Calculated properties

intermetallic CoCu3Ni3 in #44; PET-OMat-S (machine-learned potential); bulk modulus B0 175 GPa